DFT results

| Formula | System | Theory | Remark | Workfunction [eV] |
|---|---|---|---|---|
| TiHfPTe2 | sheet | PBE | - | 4.93 |
| Ni2PClBr2 | two-dimensional structure, +1.5% uniaxial strain in its plane, at right angles to a shortest lattice vector | PBEsol | doubtful | 5.56 |
| NbSe2 | sheet | PBE | - | 4.93 |
| MoS2 | sheet, +1% biaxial strain in its plane | PBE | - | 5.84 |
| WTaS4 | two-dimensional structure, +1.5% uniaxial strain in its plane, at right angles to a shortest lattice vector, other dimensions held | PBE | - | 5.82 |
| NbSSe | two-dimensional structure, +0.5% biaxial strain in its plane | PBE | doubtful | 5.87 |
| GeBi2Te4 | sheet, +2% biaxial strain in its plane | r²SCAN+SOC | doubtful | 5.34 |
| CrVCl6 | two-dimensional structure | r2SCAN | - | 6.25 |
| VHfSe4 | two-dimensional structure | PBEsol | - | 5.33 |
| Sn2Se3Te | two-dimensional structure, on the lattice of Pt2Se3Te | PBE+D3(BJ) | doubtful | 5.03 |
| molybdenum ditelluride | two-dimensional structure, +1.5% uniaxial strain in its plane, at right angles to a shortest lattice vector | PBE | - | 4.51 |
| niobium disulfide | two-dimensional structure | WC | - | 6.14 |
| NbNI | two-dimensional structure | PW91 | - | 3.64 |
| SnVS2Se2 | two-dimensional structure | HSE06 | doubtful: this k-mesh is coarse for a metal | 6.07 |
| VMn2SbTe5 | two-dimensional structure, +1% biaxial strain in its plane | PBE | doubtful | 4.89 |
| molybdenum diselenide | two-dimensional structure, +3% biaxial strain in its plane | r2SCAN | doubtful | 5.53 |
| MoTiSe2Te2 | two-dimensional structure | HSE03 | doubtful: this k-mesh is coarse for a metal | 4.78 |
| NbVS4 | two-dimensional structure, +2% uniaxial strain along a shortest lattice vector | PBE | - | 5.94 |
| SnHfS2Se2 | two-dimensional structure, -2% uniaxial strain in its plane, at right angles to a shortest lattice vector | PBEsol | doubtful | 5.95 |
| Fe2AsI | two-dimensional structure, +0.5% uniaxial strain in its plane, at right angles to a shortest lattice vector | PBE | doubtful | 5.16 |
| TiSSe | two-dimensional structure | r2SCAN | doubtful | 5.51 |
| Sn2S2SeTe | two-dimensional structure | PBEsol | doubtful | 4.91 |
| Ta3SnSe8 | sheet | rSCAN | - | 5.03 |
| Nb3Se4 | two-dimensional structure | PBE | - | 5.17 |